InGaZnO4 in the R3m structure with 11.1% V occupancy of the Zn positions (dopant density 1.4×10²¹ cm⁻³) (Ga and Zn ordered into separate layers, periodic impurities in the neutral charge state, lattice vectors from r2SCAN before doping, SOC off) was studied in TASK on r²SCAN geometries (remark: not checked against measurements), where its average energy of the third-lowest majority-spin V-d-derived state in the conduction band, referenced to the valence band maximum equals 5.30 eV, its bottom of the third-lowest majority-spin V d level in the conduction band (above the valence band edge) equals 5.00 eV, its top of the third-lowest majority-spin V d level in the conduction band (above the valence band edge) equals 5.56 eV, its fractional occupation of the third-lowest majority-channel V d state in the conduction band equals 0.0 % and its share on V of the third-lowest majority-spin V d level in the conduction band equals 57 %.

Within HSE06 on r²SCAN geometries, diamond-structure Ge (Fd-3m) in which V replaces 1.56% of the atoms (N_V = 6.8×10²⁰ cm⁻³) (periodic arrangement of neutral dopant atoms, undoped bulk r2SCAN cell dimensions, without spin-orbit coupling, E_CBM evaluated at L) (remark: not checked against measurements) is found to have an average energy of the third-lowest majority-spin V-d-derived state in the conduction band, referenced to the valence band maximum of 1.44 eV, a bottom of the third-lowest majority-spin V d level in the conduction band (above the valence band edge) of 1.44 eV, a top of the third-lowest majority-spin V d level in the conduction band (above the valence band edge) of 1.44 eV, a fractional occupation of the third-lowest majority-channel V d state in the conduction band of 0.0 % and a share on V of the third-lowest majority-spin V d level in the conduction band of 29 %.